At the rVV10 level, VSn4Te10 [P-3m1] shows a density of states within about 0.4 eV of the Fermi level of 0.788 states/eV per atom, a spin polarisation near the Fermi level of 20.91 % and a largest spin moment on one atom of 1.955 μB.
At the PBEsol level, HfSe4Sn [#112] shows a density of states within about 0.4 eV of the Fermi level of 0.236 states/eV per atom.